- Ba2La2MnO6 (space group I4/mmm), -0.5% uniaxial strain along [110]: PW91 largest spin moment on one atom 3.630 μB
- Sc2BiFeO6 (space group Cm), -1% biaxial strain in the (001) plane: PBE net magnetic moment 0.5 μB per atom
- InAlNa2Si4O12 (space group C2), +1.2% (001) biaxial strain: PBE0@PBE calculated smallest direct gap 6.788 eV
- ordered Ni3Ge0.5Si0.5 (space group P4/mmm): PBEsol volume 11 Å³ per atom
- Sn3Si3C4Ge2 (space group P3m1): r²SCAN density of states within about 0.4 eV of the Fermi level 0.132 states/eV per atom
- Ag2BaS2 (space group P-3m1), (10-10) biaxial strain, ε∥ = +3%, ε⊥ = 0: r²SCAN calculated smallest direct gap 1.200 eV
- Li2HOCl (space group Pnma): HSE06@PBE calculated band gap 7.0 eV
- CaCsI2Br (space group Pmmm), +2% (001) biaxial strain: HSE06@PBE calculated band gap 4.6 eV